Calculated properties

Crystal; Space group; Case; Method; Remark; Result
CaSnO3; R-3; Bi substituting for Sn, 1 in 8; DFT-HSE06; -; "calculated gap between filled and empty levels 1.123 eV; net spin moment of the cell 1 μB; largest spin moment on one atom 0.166 μB"
tetragonal Fe2 Ge3; P-4c2; Si incorporated on the Ge sublattice (5-fold site), 1 in 24; SOGGA; -; calculated gap between filled and empty levels 0.101 eV
tetragonal ordered Ge0.3Si0.7; I-4m2; neutral Si monovacancy (site 2 of 4), 50-atom cell; DFT-HSE06; -; calculated gap between filled and empty levels 0.000 eV
triclinic As1 Nb1 O4; P-1; neutral interstitial Cu, 36-atom cell; r²SCAN+D3(BJ); -; calculated gap between filled and empty levels 0.000 eV
AgCN4H4; P-1; Pt substituting for Ag, 1 in 4; DD-r²SCANH; -; "calculated gap between filled and empty levels 3.027 eV; net spin moment of the cell 1 μB; largest spin moment on one atom 0.486 μB"
pyrite-type GeN2; Pa-3; Re substituting for Ge, 1 in 8; DFT-HSE06; -; "calculated gap between filled and empty levels 1.290 eV; net spin moment of the cell 3 μB; largest spin moment on one atom 1.741 μB"
InGa5BAs7; R3m; Cd substituting for In, 1 in 4; DFT-HSE06; -; calculated gap between filled and empty levels 0.000 eV
trigonal Ba3 O9 Pb1 Sn2; P-3m1; neutral Ba monovacancy (site 2 of 2), 30-atom cell; TM; -; calculated gap between filled and empty levels 0.000 eV
AgHg2InS4; I-42m; Zn substituting for Hg, 1 in 8; DFT-PBEsol; -; calculated gap between filled and empty levels 0.000 eV
ZrI2Cl; Amm2; -; revM06; -; calculated gap between filled and empty levels 2.632 eV
layered perovskite strontium orthotitanate; -; Y incorporated on the Sr sublattice, 1 in 10; DFT-HSE06; -; calculated gap between filled and empty levels 0.000 eV
orthorhombic zinc tantalate; Imm2; N incorporated on the O sublattice (site 2 of 3), 1 in 24; DFT-HSE06; -; "calculated gap between filled and empty levels 1.878 eV; net spin moment of the cell 1 μB; largest spin moment on one atom 0.668 μB"
In6N3PAs2; Cm; -; DFT-HSE06; -; calculated gap between filled and empty levels 0.000 eV
orthorhombic Ge1 Se4 Sr2; Ama2; Cl incorporated on the Se sublattice (3-fold site), 1 in 16; r²SCAN+rVV10; -; calculated gap between filled and empty levels 0.766 eV
high-pressure delta-vanadium pentoxide; -; Pt incorporated on the vanadium sublattice, 1 in 8; r²SCAN+rVV10; -; calculated gap between filled and empty levels 0.221 eV
hexagonal β-CuCNS; -; W incorporated on the Cu sublattice, 1 in 8; DFT-HSE06; -; "calculated gap between filled and empty levels 0.948 eV; net spin moment of the cell 0.997 μB; largest spin moment on one atom 0.371 μB"
monoclinic Al1 As2 B1; Cm; Hg incorporated on the B sublattice (site 3 of 3), 1 in 8; DFT (LDA); -; calculated gap between filled and empty levels 0.000 eV
copper sulfate; -; neutral O monovacancy (2-fold site) in a sheet, 24-atom cell; DFT-HSE06; -; "calculated gap between filled and empty levels 2.721 eV; net spin moment of the cell 4 μB; largest spin moment on one atom 0.754 μB"
Al6P3AsSb2; P3m1; Hg substituting for Al (site 4 of 6), 1 in 18; WC; doubtful: the moment doesn't fit the electron count, so bands are partly filled on this k-mesh; calculated gap between filled and empty levels 0.000 eV
monoclinic Ca1 K17 Se18; Cm; -; DFT-PBEsol; -; calculated gap between filled and empty levels 0.000 eV
monoclinic Hg2 S1 Te2 Zn1; Cm; -; DFT-HSE06; -; calculated gap between filled and empty levels 0.161 eV
hexagonal ordered Cs0.5Rb0.5LaO2; P-6m2; neutral Cs monovacancy, 32-atom cell; DD-r²SCANH; -; "calculated gap between filled and empty levels 0.000 eV; net spin moment of the cell 1 μB; largest spin moment on one atom 0.085 μB"
trigonal ordered Ga0.5Al0.5As0.75Sb0.25; P3m1; neutral Sb on the As site (next to 1 Al and 3 Ga), 32-atom cell; vdW-DF-cx; -; calculated gap between filled and empty levels 0.063 eV
orthorhombic Cd1 Pb3 Se1 Te3; Pmmm; neutral Pb on the Te site (site 1 of 2), 32-atom cell; DFT-HSE06; doubtful: the moment doesn't fit the electron count, so bands are partly filled on this k-mesh; "calculated gap between filled and empty levels 0.000 eV; net spin moment of the cell 1 μB; largest spin moment on one atom 0.200 μB"